{"formula": "elementary step CHOH* → CH* + OH* on the Al-terminated D0₂₃-ZrAl3(110) slab", "xc": "harmonic transition-state theory on RPBE//rev-vdW-DF2", "log10 of the forward rate coefficient in s⁻¹ at 200 °C": 8.9, "log10 of the forward rate coefficient in s⁻¹ at 300 °C": 9.5, "log10 of the forward rate coefficient in s⁻¹ at 400 °C": 9.9, "log10 of the reverse rate constant in s⁻¹ at 300 °C, per site at unit coverages": -8.0}
{"formula": "a-GaZnO (Ga:Zn = 2:1)", "case": "O atom (bonded to 3 Ga at 1.86 to 1.90 Å), defect-free, melt-quenched sample 7", "xc": "HSE06 on r²SCAN geometries", "remark": "such values missed their lab check; a learned potential made the glass", "nuclear quadrupole coupling constant C_Q of ¹⁷O [MHz]": 5.85}
{"formula": "initially bare tetragonal SrTiO3(001), TiO2-ended, after replacing 0.8 O per nm² by 2 Br each", "case": "reaction O(surface) + 2 HBr(g) → 2 Br(surface) + H2O(g), 1.21 nm² cell", "xc": "HSE06//r²SCAN+rVV10", "remark": "not checked against measurements", "mean energy change of the reaction on going from zero to this coverage [eV]": -2.02}
{"formula": "wurtzite GaN with Ca on 8.33% of the cation sites and Nb on 4.17% of the cation sites", "case": "stress-free, one quasi-random Ga42Ca4Nb2N48 cell", "xc": "r²SCAN+rVV10", "remark": "this method missed its lab check", "ε_∞ perpendicular to c": 5.66, "high-frequency relative permittivity ε_∞ along c": 5.82}
{"formula": "fluorinated monoclinic HfO2(-111), with 18.3 F per nm², after adding 6.1 HF per nm²", "case": "one impact of a neutral 25 eV Ar atom, incident along the normal, on a line that passes 1.12 Å from H 2.2 Å below the top and 0.58 Å from O 2.9 Å below the top, slab at 0 K", "xc": "r²SCAN molecular dynamics", "remark": "not checked against measurements; the total energy wasn't well conserved; one trajectory, not a mean", "E_kin(reflected Ar) [eV]": 1.76, "retained energy fraction of reflected Ar [%]": 7.0}
{"formula": "bare a-InGaZnO4 surface", "case": "C atom (in C5HF6O2; bonded to O and 2 C; one of 2 alike) of reacted hexafluoroacetylacetone (enol) (split into C5HF6O2 (on In and Zn) and H (on O)), adsorption density 0.86 nm⁻²", "xc": "r²SCAN ΔSCF on r²SCAN+rVV10 geometries", "remark": "not checked against measurements; one small patch, and a learned potential made the glass; other products may be lower", "initial-state part of the C 1s shift (relative to C bonded to O and 2 C in gaseous Hhfac, a mean over 2 such atoms) [eV]": 0.75}
{"formula": "alpha-cristobalite SiO2 (101) surface carrying 4.9 × 10¹⁴ single silanols/cm²", "case": "band of the Hf-O stretch of OH bonded to Hf (mixed with the Hf-O stretch of O bonded to Hf and Ti; Hf-O stretch of OH bonded to Hf and Ti; one mode per cell) at the reacting site after the step Hf-O-H* + TiCl4 → Hf-O-TiCl3* + HCl (earlier: HfCl4 binds at O-H and loses Cl as HCl, then H2O replaces the grafted group's Cl with OH, releasing HCl (three times)), 1.6 nm² supercell", "xc": "rev-vdW-DF2", "remark": "such values missed their lab check in r2SCAN+rVV10; the product may have lower forms; less sure, as it couples to atoms that were held", "ω_harm [cm-1]": 617}
{"formula": "CO* on Si-terminated RhSi(011) (MnP prototype, b < a < c) at a preadsorbed Cl coverage of 3.8 nm⁻²", "case": "1.58 nm² surface supercell", "xc": "rev-vdW-DF2", "sum of net atomic Bader charges over the adsorbate [e]": -0.17, "change in work function due to adsorption [eV]": 0.03, "highest unscaled harmonic adsorbate frequency ω_max [cm-1]": 1907}